- Rb2Ca2AsSb [No. 99]: PBEsol (remark: doubtful) hole mass (harmonic mean over directions) 1.517 m_e
- TiSiC2 [No. 160], -1% [0001] uniaxial strain: sX-LDA theoretical band gap 1.82 eV